DFT results

formula  space group  theory  magnetic moment per atom [Bohr magnetons per atom]
B1 Ga1 S4 Zn1  I-4, No. 82  HSE06  0.00
C2 Lu1 U1  R-3m, No. 166  r2SCAN  0.00
Ca2 N3 Na1 Si1  C2/m, No. 12  r2SCAN  0.00
Ca1 F6 Te1  P1, No. 1  r2SCAN+rVV10  0.00
wurtzite lithium fluoride  -  r2SCAN  0.00
K16 O12 Si7  P-43n, No. 218  r2SCAN  0.00
As1 Rb3 Se4  R3c, No. 161  PBEsol  0.00
GaAl  P-3m1  r2SCAN  0.00
Co2 Ge2 Th1  P4/nmm, No. 129  r2SCAN  0.00
Pd1 Tl1  P6/mmm, No. 191  r2SCAN+rVV10  0.00
Ca1 Hg2 Li1  Fm-3m, No. 225  r2SCAN  0.00
SrLaBr5  P21/m  r2SCAN+rVV10  0.00
Cl1 F3 Si2  Cm, No. 8  r2SCAN+rVV10  0.00
Br4 Os1 Y4  C2/c, No. 15  r2SCAN  0.00
Nb3Re3Si2B  P-62m  r2SCAN  0.00
B24 Ba5 Na21  P4/mmm, No. 123  r2SCAN  0.00
F6 Pb2 Sn1  Aem2, No. 39  r2SCAN  0.00
Ag1 Cd1 Ta1 Ti2  I4mm, No. 107  r2SCAN  0.00
In1 La1 Mo2 O8  P4/nnc, No. 126  r2SCAN  0.00
Br2 F1 Pt1  Immm, No. 71  r2SCAN+rVV10  0.00
ordered BiBr0.5Cl2.5  C2/m, No. 12  r2SCAN+D4  0.00
cuprite copper(I) oxide  -  HSE06  0.00
Nb1 Sb1 Ta6  Pm-3, No. 200  r2SCAN  0.00
S3 V1  P21/m, No. 11  r2SCAN  0.00